Calculated properties

Al(CH₃)₂Cl on Al/Sc-terminated Al₃Sc(111) with 4.3 preadsorbed N(CH₃)₂ per nm², surface cell area 1.16 nm²
functional: rev-vdW-DF2
remark: the surface itself rearranges; the layer rearranges into a higher form than its reference, and a lower one may exist; an adsorbed state may be short-lived
net Bader charge on the adsorbate: -0.02 e
work function change on adsorption: 0.21 eV
highest harmonic wavenumber of the adsorbate: 3012 cm-1

zinc-blende AsB, Si_B-C_As associate, lowest-energy structure taken separately for each charge
functional: DFT-HSE06
remark: not checked against measurements
relaxation volume (charge 0): -4.9 Å³
slope of the formation energy with tensile biaxial strain in the (001) plane (charge 0): 68 meV/%
slope of the formation energy with tensile strain under uniaxial stress along [110] (charge 0, minimum over orientations): 28 meV/%
slope of the formation energy with tensile strain under uniaxial stress along [110] (charge 0, maximum over orientations): 39 meV/%